{"formula": "ordered Hf0.5Ti0.5N", "sg": "P-3m1, trigonal", "xc": "SevenNet-0 (machine-learned potential)", "Voigt–Reuss–Hill shear modulus [GPa]": 118.4, "Young's modulus (Voigt–Reuss–Hill average) [GPa]": 311.3, "second-order elastic constant C11 [GPa]": 417.2, "second-order elastic constant C12 [GPa]": 205.0, "second-order elastic constant C13 [GPa]": 186.6, "second-order elastic constant C33 [GPa]": 532.7}
{"formula": "TaNb3S4Se4", "sg": "P3m1, trigonal", "xc": "PET-MAD-S 1.6 (machine-learned potential)", "remark": "doubtful: it includes the strain energy of another functional's geometry", "heat of formation [eV atom⁻¹]": -1.08}
{"formula": "Zn2SnGeO6", "sg": "R3, rhombohedral", "case": "+2.4% biaxial strain in the (0001) plane", "xc": "HSE06@PBE", "theoretical lowest direct band-gap energy E_dir [eV]": 3.726}
{"formula": "rock-salt VN", "sg": "Fm-3m, cubic", "case": "on the lattice of VO", "xc": "PBEsol", "maximum spin magnetic moment on a single atom [μ_B]": 0.000}
{"formula": "HgMnTe2", "sg": "Cm, monoclinic", "xc": "PBEsol", "electron band mass [m₀]": 0.08}
{"formula": "zinc-blende Sn0.5Ge0.5", "xc": "GFN1-xTB (tight binding)", "Voigt–Reuss–Hill shear modulus [GPa]": 22.66, "Young's modulus (Voigt–Reuss–Hill average) [GPa]": 60.90, "total-energy difference E − E_P3m1 [meV atom⁻¹]": -50.60, "ν_VRH": 0.344, "Vickers hardness (empirical model) [GPa]": 3.422, "aggregate compressional wave velocity V_P [km s⁻¹]": 4.117}
{"formula": "Ni5Zn4Ga", "sg": "P4/m", "xc": "PBEsol", "density of states N(E) averaged over approximately E_F ± 0.2 eV [states/eV per atom]": 0.534}
{"formula": "CaAgCoF6", "sg": "P-31c, trigonal", "xc": "PBE+U", "heat of formation [eV atom⁻¹]": -2.65}
{"formula": "Zn2SSe", "sg": "R3m", "xc": "PBE0@PBE", "theoretical lowest direct band-gap energy E_dir [eV]": 3.314}
{"formula": "EuTe", "sg": "Fm-3m, cubic", "case": "+2% uniaxial strain along [111]", "xc": "r²SCAN+D4", "⟨v_F⟩ [10⁵ m/s]": 1.684, "maximum spin magnetic moment on a single atom [μ_B]": 6.547, "observed": "unstrained EuTe (NaCl type, Fm-3m): ordered moment = 6.94 μB (for Eu, extrapolated to 0 K)"}
{"formula": "La3Ni5P", "sg": "Imma, orthorhombic", "xc": "PBE", "maximum spin magnetic moment on a single atom [μ_B]": 0.000}
{"formula": "LaLuAl2O6", "sg": "P4/mmm", "xc": "PBE", "a-axis lattice constant [Å]": 5.304, "cell parameter along the c axis [Å]": 3.733, "volumetric mass density [g/cm3]": 7.336, "average nearest-neighbor distance [Å]": 2.023, "shortest bond length from La to its first coordination sphere [Å]": 2.652, "maximum first-shell bond length around lanthanum [Å]": 2.680}
{"formula": "ordered Mg0.5Zn0.5O", "sg": "P3m1, trigonal", "xc": "r²SCAN", "bulk elastic modulus [GPa]": 137}
{"formula": "Ge4SSeTe2", "sg": "Pm, monoclinic", "case": "-1% biaxial strain in the (001) plane", "xc": "rev-vdW-DF2", "electron band mass [m₀]": 0.22}
{"formula": "W3MoSe3Te5", "sg": "Pm, monoclinic", "case": "+1.6% uniaxial strain along [010]", "xc": "r²SCAN+D3(BJ)", "maximum first-shell bond length around selenium [Å]": 2.694}
{"formula": "CoZrP2", "sg": "P4/nmm, tetragonal", "xc": "r²SCAN", "bulk elastic modulus [GPa]": 169}
{"formula": "Zr3GeO8", "sg": "Immm", "xc": "rigid-ion Morse (force field)", "remark": "without LO-TO splitting", "highest-frequency Γ mode without LO–TO splitting [cm^-1]": 1000}
{"formula": "CuGaS2", "sg": "Pmm2, orthorhombic", "xc": "SevenNet-0+D3(BJ) (machine-learned potential)", "ΔE vs. I-42d order [meV atom⁻¹]": 1.683}
{"formula": "SrGdSi4N7", "sg": "P6_3mc, hexagonal", "xc": "PBE+U", "net magnetic moment μ [μB per atom]": 0.54}
{"formula": "ordered Sn0.25Si0.75", "sg": "P3m1, trigonal", "case": "-0.8% uniaxial strain along [11-20]", "xc": "LDA", "average lateral strain [%]": 0.191}
{"formula": "TaNbRu5Co", "sg": "Immm, orthorhombic", "case": "+1.5% uniaxial strain along [100]", "xc": "MACE-MPA-0 (machine-learned potential)", "strain energy per atom [meV atom⁻¹]": 2.653, "uniaxial stress (+ tensile, − compressive) [GPa]": 3.838}
{"formula": "ordered Al0.25In0.75N", "sg": "Pm-3m, cubic", "xc": "PBE", "theoretical electronic band gap [eV]": 0.37}
{"formula": "SrCa3Si8", "sg": "C222", "xc": "r²SCAN", "cell volume per atom [Å³ per atom]": 21.2}
{"formula": "Ga2NP", "sg": "P-3m1, trigonal", "xc": "r²SCAN", "remark": "doubtful: it includes the strain energy of another functional's geometry", "heat of formation [eV atom⁻¹]": 0.32}